{"compound": "Zr5Sn3Si (zirconium tin silicide)", "space_group": "P63/mcm", "method": "r²SCAN", "bulk resistivity times mean free path along the axis where the product is largest [×10⁻¹⁶ Ω m²]": 34.7}
{"compound": "Zr-Fe-Ir compound ZrFeIr", "space_group": "Imma", "method": "r²SCAN", "bulk resistivity times mean free path along the axis where the product is largest [×10⁻¹⁶ Ω m²]": 24.8}
{"compound": "Fe-Co-Ni compound Fe2Co3Ni4", "space_group": "C2/m", "method": "r²SCAN", "bulk resistivity times mean free path along the axis where the product is largest [×10⁻¹⁶ Ω m²]": 11.9, "spin polarization P of the electric current [%]": 84}
{"compound": "Ti-Mo-Ga compound Ti6MoGa", "space_group": "P-6m2", "method": "r²SCAN", "bulk resistivity times mean free path along the axis where the product is largest [×10⁻¹⁶ Ω m²]": 18.6}